the strontium aluminum sulfide Sr2Al2S5 (P4_12_12) was studied in DFT-HSE06, where its calculated least direct gap equals 4.52 eV, its calculated band gap with spin-orbit coupling equals 4.42 eV, its density equals 2.75 g/cm³ and its energy above competing phases equals 57 meV/atom.

Within r²SCAN+rVV10, Ag12Cd5Sn5TcSiTe12Se12 (C2) is found to have a volume of 29.8 Å³ per atom.